Formula	Space group	Theory	Remark	Mixing enthalpy with respect to F-43m MgSO4 and F-43m MgTeO4 [meV per atom]
Mg2TeSO8	P-4m2	HSE06	doubtful: it includes the strain energy of another functional's geometry	14.86